Calculated properties

* gas-phase dissociation Sc(NH2)(OiPr)2 → Sc(OiPr)2 + NH2: PBE0-D3(BJ)//ωB97X-D3(BJ) (remark: not checked against measurements) D_0 4.09 eV
* gas-phase dissociation Se(NEtMe)2 → Se(NEtMe) + NEtMe: r2SCAN-D4//ωB97X-D3(BJ) (remark: not checked against measurements) D_0 1.49 eV